Computed values

We ran r2SCAN on Ce2NdTb3N6 (C2/m) and found that its net magnetic moment excluding the Nd and Tb 4f moments is 0.00 μB per formula unit.